compound; space group; functional; DOS within ~0.4 eV of E_F [states/eV per atom]
trigonal Sn6AgCuAu4; P3m1; RPBE; 0.343